HfMn<sub>3</sub>Fe<sub>3</sub>Si<sub>4</sub>Ge<sub>2</sub> (space group P1, no. 1) by LDA (remark: not the ground state; doubtful: it includes the strain energy of another functional's geometry) → energy of mixing from HfMn3Fe3Ge6 and HfMn3Fe3Si6 in the P2 structure -5.327 meV/atom